We ran r²SCAN+rVV10 with HSE06 band edges on tetragonal Sr₄As₂O (001)/cubic Si (100) and found that its valence band step from Si to Sr₄As₂O is -0.302 eV and its conduction band step from Si to Sr₄As₂O is 0.330 eV.
When C11b FeAl₂ is calculated with DFT-r2SCAN, the atomic volume is 12.7 Å3/atom.
When PtSTe on PtSeTe is calculated with r²SCAN+rVV10, the binding energy between the layers is 14.1 meV/Å², the interlayer distance d is 3.89 Å and the interface dipole (ID) is -0.0170 eV.
We ran r²SCAN+rVV10 on monolayer InSe on Sn(101) and found that its unrelaxed separation energy per unit area is 0.329 J/m^2, its monolayer–substrate separation is 2.98 Å, its contact work function is 4.33 eV and its ΔE_vac on adding the sheet is 0.133 eV.
When 1L-HfSe₃/1L-BiTeI is calculated with HSE06 with r²SCAN's spin-orbit shift, the computed energy gap of BiTeI is 1.17 eV and the computed energy gap of HfSe₃ is 1.05 eV.
We ran r²SCAN+rVV10 on a film of orthorhombic SrZnO₂ (001) on tetragonal La₂Pd₂O₅ (100) and found that its interface separation energy is 1.67 J/m^2, its shortest interatomic distance across the interface is 2.36 Å and its dipole-induced potential shift at the interface is 0.292 eV.
As measured, SiB3 (Imma) has a density of 2.52 g/cm³ (orthorhombic). When triboron silicide (space group Imma, No. 74) is calculated with DFT-r2SCAN, the density is 2.47 g/cm^3, the energy above the lowest-energy combination of other phases is -43 meV/atom and the cohesive energy is 5.85 eV atom⁻¹.
We ran r²SCAN+rVV10 with HSE06 band edges on P42/ncm AuBr(001) on Fm-3m YN(100) and found that its valence band step from YN to AuBr is -1.25 eV and its conduction band step from YN to AuBr is 0.185 eV.
When amorphous Ta0.6Zn0.4O1.9 on GaN is calculated with dielectric-dependent PBE0 (remark: a learned potential made the glass), the computed insulator band gap is 5.71 eV.
We ran r²SCAN+rVV10 on a film of fcc Cu (111) on trigonal MgO₂H₂ (0001) and found that its shortest interatomic distance across the interface is 2.20 Å and its dipole-induced potential shift at the interface is 1.15 eV.
When Lu deposited on InGaP₂ (110) is calculated with DFT-r2SCAN, the interface energy is -3.17 J/m^2.
We ran r²SCAN+rVV10 on Pd(001) on LiNbO3(11−20) (lithium niobate structure) (remark: this method failed a lab check: a work of adhesion's change between two substrates) and found that its work of interfacial separation per unit area is 1.09 J/m^2, its work of adhesion W_ad (at most 2γ_metal) is 1.09 J/m^2 and its contact angle is 119 deg.
When Cmcm ZrSi2(010) on R-3 ZnGeO3(0001) is calculated with r²SCAN+rVV10 (remark: this method failed a lab check: work of separation), the interface separation energy is 1.72 J/m^2.
We ran r²SCAN+rVV10 with HSE06 band edges on rhombohedral Ba₃As₂O₈ (0001)/rhombohedral Bi₂Te₃ (0001) and found that its valence band step from Bi₂Te₃ to Ba₃As₂O₈ is -0.839 eV and its conduction band step from Bi₂Te₃ to Ba₃As₂O₈ is 5.17 eV.
When Tl deposited on AlGaSb₂ (001) is calculated with r²SCAN with HSE06 band edges (remark: this method failed a lab check: a barrier's change between two contacts on one III–V crystal; this method failed a lab check: a barrier's change between two nitrides or other such compounds on Si or Ge), the n-SBH is 0.653 eV and the p-SBH is 0.195 eV.
We ran r²SCAN+rVV10 on P4/mmm Sr2Nb5O9(001) on Cmc21 Si2N2O(010) (remark: this method failed a lab check: work of separation) and found that its interface separation energy is 2.18 J/m^2.